| Formula | Space group | Case | Theory | Remark | Result |
|---|---|---|---|---|---|
| Au8Ag3 | C2/m | - | r²SCAN | - | shortest center-to-vertex distance in the Ag coordination polyhedron 2.903 Å; distance from Ag to its farthest first-shell neighbor 2.935 Å |
| Ag7Pb3 | C2/m | - | r²SCAN | - | shortest center-to-vertex distance in the Ag coordination polyhedron 2.970 Å; distance from Ag to its farthest first-shell neighbor 3.289 Å |
| Ba2MgAgAl4 | C2/m | ε_[010] = +0.8%, uniaxial | r²SCAN | doubtful: the k-mesh, or the interpolation on it, may be too coarse | shortest center-to-vertex distance in the Ag coordination polyhedron 2.652 Å; distance from Ag to its farthest first-shell neighbor 2.680 Å |
| AgCuSe6 | C2/m | - | r2SCAN+rVV10 | - | shortest center-to-vertex distance in the Ag coordination polyhedron 2.631 Å; distance from Ag to its farthest first-shell neighbor 2.631 Å |
| Ag8In3 | C2/m | - | r²SCAN | - | shortest center-to-vertex distance in the Ag coordination polyhedron 2.919 Å; distance from Ag to its farthest first-shell neighbor 3.046 Å |
| Ag4Au4Al | Cm | - | r²SCAN | - | shortest center-to-vertex distance in the Ag coordination polyhedron 2.782 Å; distance from Ag to its farthest first-shell neighbor 2.968 Å |
| AgCu2In5 | Cm | - | r²SCAN | - | shortest center-to-vertex distance in the Ag coordination polyhedron 2.788 Å; distance from Ag to its farthest first-shell neighbor 3.163 Å |
| Ag2In2STe3 | C2 | - | HSE | - | shortest center-to-vertex distance in the Ag coordination polyhedron 2.575 Å; distance from Ag to its farthest first-shell neighbor 2.844 Å |
| V4AgAuS8 | Cm | - | r²SCAN | - | shortest center-to-vertex distance in the Ag coordination polyhedron 2.337 Å; distance from Ag to its farthest first-shell neighbor 2.337 Å |
| AgCu3Zn4 | P4/mmm | ε_[001] = -1.5%, uniaxial | r²SCAN | doubtful: the k-mesh, or the interpolation on it, may be too coarse | shortest center-to-vertex distance in the Ag coordination polyhedron 2.660 Å; ⟨ε⊥⟩ 0.618 % |